{"compound": "PbS (lead monosulfide)", "space_group": "Pnma, #62", "method": "r2SCAN+rVV10 and r2SCAN", "position of the strongest Raman peak [cm-1]": 130, "strongest Raman peak area as % of total spectral area": 51, "Raman efficiency (strongest line) [×10⁻⁹ per cm per sr]": 37000, "Raman efficiency summed over all modes [×10⁻⁹ per cm per sr]": 72000, "mean ε_∞": 11.53, "lab value": "PbS (NaCl type, Fm-3m): electronic permittivity 17.2 (300 K)"}
{"compound": "α-mercury(II) sulfide", "method": "r2SCAN + spin-orbit coupling", "relaxation-time-normalized electrical conductivity of the undoped crystal at 900 K [×10¹⁸ per Ω m s]": 0.00036}
{"compound": "V₂P₄S₁₃", "space_group": "P1̄, #2", "system": "for T = 300 K", "method": "r2SCAN+rVV10", "50% quantile of the κ_L-weighted phonon frequency distribution for a 100 nm grain size [cm-1]": 37, "90% quantile of the κ_L-weighted phonon frequency distribution for a 100 nm grain size [cm-1]": 163}
{"compound": "SrScRuO₆", "space_group": "P312, #149", "method": "DFT-r2SCAN", "average phonon frequency of the Sr atoms [cm-1]": 115, "average phonon frequency of the Sc atoms [cm-1]": 232, "average phonon frequency of the Ru atoms [cm-1]": 250, "average phonon frequency of the O atoms [cm-1]": 400}
{"compound": "K₃NpO₄", "space_group": "P2/c, #13", "method": "DFT-r2SCAN", "single-axis rms displacement u_rms (K, 298 K) [Å]": 0.154, "single-axis rms displacement u_rms (Np, 298 K) [Å]": 0.079, "single-axis rms displacement u_rms (O, 298 K) [Å]": 0.103}
{"compound": "Cs₂Pd₃Se₄", "space_group": "Fmmm, #69", "method": "HSE06 + spin-orbit coupling", "thermoelectric power of the undoped crystal parallel to the a axis at 900 K [uV/K]": -148, "Seebeck coefficient along b at zero doping and T = 900 K [uV/K]": 147, "undoped thermopower at 900 K with ∇T along c [uV/K]": -1043}
{"compound": "SrSi₂B₂O₈", "space_group": "Pnma, #62", "system": "valence-band holes", "method": "r2SCAN + spin-orbit coupling", "remark": "The holes are so heavy that they may hop rather than move in bands, which the calculation assumes", "Seebeck coefficient at 300 K and a carrier concentration of 1e+18 cm⁻³ [uV/K]": 809, "Seebeck coefficient at 300 K and a carrier concentration of 1e+19 cm⁻³ [uV/K]": 611, "Seebeck coefficient at 300 K and a carrier concentration of 1e+20 cm⁻³ [uV/K]": 412, "Seebeck coefficient at 300 K and a carrier concentration of 1e+21 cm⁻³ [uV/K]": 213}
{"compound": "YScV₂O₈", "space_group": "I4̄m2, #119", "method": "DFT-r2SCAN", "highest longitudinal-optic (LO) polar mode frequency [cm-1]": 976}
{"compound": "AgGeF5", "space_group": "C2/c", "method": "DFT-r2SCAN", "remark": "without LO-TO splitting", "ω_max(Γ) [cm-1]": 645}
{"compound": "CaCuMnTe3", "space_group": "P21/m", "method": "r2SCAN+rVV10", "vibrational Helmholtz energy A_vib at 50 K [meV/atom]": 20, "vibrational Helmholtz energy A_vib at 100 K [meV/atom]": 13, "vibrational Helmholtz energy A_vib at 200 K [meV/atom]": -14, "vibrational Helmholtz energy A_vib at 298 K [meV/atom]": -53, "vibrational Helmholtz energy A_vib at 600 K [meV/atom]": -217, "vibrational Helmholtz energy A_vib at 1000 K [meV/atom]": -494}
{"compound": "Na₂Co(SeO₄)₂·2H₂O", "space_group": "P1̄, #2", "method": "r2SCAN+U", "isochoric specific heat capacity (298 K) [kJ/(kg K)]": 0.717}
{"compound": "MgB₁₂C₂", "space_group": "Imma, #74", "system": "for T = 600 K", "method": "DFT-r2SCAN", "a-axis κ_ph within one 100 nm crystallite [W/m·K]": 14, "κ_L ∥ b (within one 100 nm grain) [W/m·K]": 8.2, "single-grain lattice thermal conductivity κ_l (c axis, 100 nm grain) [W/m·K]": 14}